Simulation summary

HfZrB₄ in Pmmm, 1 + 1 superlattice | DFT-HSE06 | computed electronic band gap: 0.00 eV
BaGeSi in P6̄m2 | SCAN | formation energy from the elements: -0.41 eV per atom
PrOF in P4/nmm | DFT-HSE06 | magnetization M: 0.67 Bohr magnetons per atom
CoTe2 in P-3m1 | DFT (LDA) (remark: doubtful) | average electron speed at the Fermi level: 6.091 10⁵ m/s